Calculated properties

Q: What does rev-vdW-DF2 give for the reaction HI* → H* + I* on Mo(110) precovered with 10.7 O per nm² (1.12 nm² cell) (remark: not checked against measurements; the layer rearranges into a lower form than its reference; the layer has a lower arrangement that the search missed)?
A: The reaction energy (each species adsorbed separately) is -1.76 eV.

Q: What does RPBE//rev-vdW-DF2 give for the fragmentation of the adsorbed Ru(TMM)(CO)2 complex into surface-bound Ru(CO)2 and TMM species on the ruthenium (0001) surface (tmm: trimethylenemethane) (remark: this method puts whole depositions too far uphill)?
A: The reaction energy (each species adsorbed separately) is -0.10 eV.

Task: estimate the RPBE//r2SCAN+rVV10 result for the etch step (*Si)GeHCl2 → *SiCl + GeHCl(g) (GeHCl leaving) on Si(111), with one H on each top Si atom (1.15 nm² cell) (remark: r2SCAN+rVV10 missed its lab check on desorption).
Answer: reaction energy (to the separated products) 0.68 eV and desorption energy of the gaseous product -0.13 eV

Q: What does rev-vdW-DF2 give for the H-transfer step from adsorbed CH2CHCHCH2 to the Rh(111) surface, CH2CHCHCH2* → CH2CHCCH2* + H* (remark: not checked against measurements)?
A: The reaction energy (each species adsorbed separately) is -0.04 eV.